[RPBE on rescaled PBEsol geometries] nickel [#225], (3 -1 1) face, unreconstructed, vicinal to (100) (remark: not checked against measurements): work function = 4.5 eV
[LDA on rescaled PBEsol geometries] iridium [#225], (5 5 -1) face, unreconstructed, vicinal to (110) (remark: not checked against measurements): work function = 5.3 eV